Calculated properties

formula	space group	theory	remark	result	measured
Cs3TlSn2Cl12	P-4m2	PBEsol	-	one-third of the trace of the high-frequency dielectric tensor 3.204; orientationally averaged refractive index in the long-wavelength limit 1.790	-
Sr2ZnWO6	Fm-3m	PBEsol	-	one-third of the trace of the high-frequency dielectric tensor 4.795; orientationally averaged refractive index in the long-wavelength limit 2.190; signed birefringence (n_ε − n_ω) 0.000	-
Ga5P2As3	Imm2	PBEsol	doubtful	one-third of the trace of the high-frequency dielectric tensor 12.49; orientationally averaged refractive index in the long-wavelength limit 3.534	-
Ba4ICl7	Pm	LDA	-	one-third of the trace of the high-frequency dielectric tensor 3.714; orientationally averaged refractive index in the long-wavelength limit 1.927	-
Sc2InAl3N6	P3m1	PBE	-	one-third of the trace of the high-frequency dielectric tensor 5.856	-
TiSiN2O	Cc	PBE	-	one-third of the trace of the high-frequency dielectric tensor 4.816; orientationally averaged refractive index in the long-wavelength limit 2.195	-
WMoO4	P-6m2	PBE+D3(BJ)	doubtful	one-third of the trace of the high-frequency dielectric tensor 9.318	-
BaCaZrTiO6	F-43m	PBEsol	-	one-third of the trace of the high-frequency dielectric tensor 5.532; orientationally averaged refractive index in the long-wavelength limit 2.352; signed birefringence (n_ε − n_ω) 0.000	-
KPt2Se3	R-3m	PBEsol	doubtful	one-third of the trace of the high-frequency dielectric tensor 10.39; orientationally averaged refractive index in the long-wavelength limit 3.224	-
Rb2SnBr5Cl	I4mm	PBE	-	one-third of the trace of the high-frequency dielectric tensor 3.170; orientationally averaged refractive index in the long-wavelength limit 1.781	-
InAlSe3	Cc	PBEsol	doubtful	one-third of the trace of the high-frequency dielectric tensor 7.439; orientationally averaged refractive index in the long-wavelength limit 2.728	-
LaSc2BiO6	R3	PBEsol	-	one-third of the trace of the high-frequency dielectric tensor 5.592	-
BaSrTi2O6	R3m	PBE	-	one-third of the trace of the high-frequency dielectric tensor 5.701; orientationally averaged refractive index in the long-wavelength limit 2.388; signed birefringence (n_ε − n_ω) -0.108	Ba0.5Sr0.5TiO3 (alloy, Pm-3m): electronic permittivity = 5.72 (298 K, square of refractive index, film deposited at 40% OMR, refractive index squared), refractive index = 1.97 (film, at 800 nm)
B1 RbCl	-	PBEsol	-	one-third of the trace of the high-frequency dielectric tensor 2.394; orientationally averaged refractive index in the long-wavelength limit 1.547; signed birefringence (n_ε − n_ω) 0.000	electronic permittivity = 2.19, refractive index = 1.493 (β, at 589 nm)
Ag2BrCl	P4/mmm	PBE	-	one-third of the trace of the high-frequency dielectric tensor 5.394; orientationally averaged refractive index in the long-wavelength limit 2.322	-
VCoSi	F-43m	LDA	doubtful	one-third of the trace of the high-frequency dielectric tensor 29.17	-